Simulation summary

compound & space group & system & method & result \\
\hline
tetragonal WMo$_{2}$Ni$_{2}$ & No. 107 & - & TASK & DOS within ~0.2 eV of E$_{F}$ 0.312 states/eV per atom \\
ZrTi2NiSi4 & Pm & -3.6% biaxial strain in the (001) plane & TPSS & DOS within ~0.2 eV of E$_{F}$ 0.566 states/eV per atom; energy relative to the unstrained structure 23.18 meV atom⁻¹; ⟨σ$_{∥}$⟩ (tension positive) -5.896 GPa \\
rhombohedral HfTi$_{3}$CrC$_{5}$ & No. 160 & - & DFT (r2SCAN) & DOS within ~0.2 eV of E$_{F}$ 0.306 states/eV per atom \\
orthorhombic PtAgCuAl & No. 47 & applied [010]–[100] shear of +0.75% & rev-vdW-DF2 & DOS within ~0.2 eV of E$_{F}$ 0.376 states/eV per atom; mean magnitude of the group velocity on the Fermi surface 7.057 10⁵ m/s; energy relative to the unstrained structure 0.234 meV atom⁻¹; shear stress component 0.681 GPa \\